Simulation summary

DFT-PBE run on rhombohedral perovskite praseodymium aluminate finished: D_calc = 6.618 g/cc, nearest-neighbor distance averaged over all atoms = 2.012 angstrom, unit cell dimension a = 5.366 angstrom, c-axis lattice parameter = 13.03 angstrom, mean bond length at the Al site for 6-fold coordination = 1.910 angstrom [experiment: a = 5.334, c = 12.97 Å (rhombohedral, hexagonal cell)]
DFT-PBE run on YIn3Ga3AlN8 (Pm) finished: D_calc = 5.801 g/cc, nearest-neighbor distance averaged over all atoms = 2.017 angstrom, unit cell dimension a = 5.938 angstrom, lattice parameter b = 3.409 angstrom, c-axis lattice parameter = 11.05 angstrom, ∠(a, c) of the conventional cell = 90.14 °